Computed values

| Formula | Space group | Theory | Result |
|---|---|---|---|
| Be4Ge5Sb6Te | F-43m | HSE06 with spin-orbit coupling | HSE06 band gap including spin–orbit coupling 0.09 eV; signed inversion gap at the HSE06 level (positive if normal, negative if inverted) 0.09 eV |
| orthorhombic CaLaPtAuAs2 | No. 51 | HSE06 with spin-orbit coupling | HSE06 band gap including spin–orbit coupling 0.00 eV |
| tetragonal Ba4Bi2Te | No. 122 | HSE06 with spin-orbit coupling | HSE06 band gap including spin–orbit coupling 0.99 eV; signed inversion gap at the HSE06 level (positive if normal, negative if inverted) 0.99 eV |
| Hg3Sb2Se3 | R3m | HSE06 with spin-orbit coupling | HSE06 band gap including spin–orbit coupling 0.00 eV |
| TlGeTe | R-3m | HSE06 with spin-orbit coupling | HSE06 band gap including spin–orbit coupling 0.00 eV; signed inversion gap at the HSE06 level (positive if normal, negative if inverted) -0.90 eV |
| tetragonal CaPb2SnTe2Se2 | No. 123 | HSE06 with spin-orbit coupling | HSE06 band gap including spin–orbit coupling 0.00 eV; signed inversion gap at the HSE06 level (positive if normal, negative if inverted) -0.67 eV |
| monoclinic In4BiSb3 | No. 10 | HSE06 with spin-orbit coupling | HSE06 band gap including spin–orbit coupling 0.00 eV; signed inversion gap at the HSE06 level (positive if normal, negative if inverted) -0.01 eV |
| PbSn3Te4 | Pm-3m | HSE06 with spin-orbit coupling | HSE06 band gap including spin–orbit coupling 0.00 eV |
| cubic CdGa6GeAs8 | No. 216 | HSE06 with spin-orbit coupling | HSE06 band gap including spin–orbit coupling 0.00 eV; signed inversion gap at the HSE06 level (positive if normal, negative if inverted) -0.31 eV |
| tetragonal Ag2CdGeTe4 | No. 111 | HSE06 with spin-orbit coupling | HSE06 band gap including spin–orbit coupling 0.00 eV; signed inversion gap at the HSE06 level (positive if normal, negative if inverted) 0.17 eV |
| Li5AgHg3Sb4 | P-43m | HSE06 with spin-orbit coupling | HSE06 band gap including spin–orbit coupling 0.00 eV; signed inversion gap at the HSE06 level (positive if normal, negative if inverted) -0.66 eV |
| orthorhombic ordered Sn0.5Ge0.5 | No. 58 | HSE06 with spin-orbit coupling | HSE06 band gap including spin–orbit coupling 0.00 eV; signed inversion gap at the HSE06 level (positive if normal, negative if inverted) -0.29 eV |
| Cd4TlBiAs4 | P2/m | HSE06 with spin-orbit coupling | HSE06 band gap including spin–orbit coupling 0.00 eV; signed inversion gap at the HSE06 level (positive if normal, negative if inverted) -0.60 eV |
| Li3In3Sn5 | P-43m | HSE06 with spin-orbit coupling | HSE06 band gap including spin–orbit coupling 0.00 eV; signed inversion gap at the HSE06 level (positive if normal, negative if inverted) -0.42 eV |